orthorhombic ZnSc$_2$ (Cmcm, orthorhombic) / r2SCAN / cell parameter a: 3.385 Å / lattice parameter b: 15.12 Å / unit cell dimension c: 4.799 Å / density: 4.199 g/cm3 / average nearest-neighbor distance ⟨d$_{NN}$⟩: 2.851 Å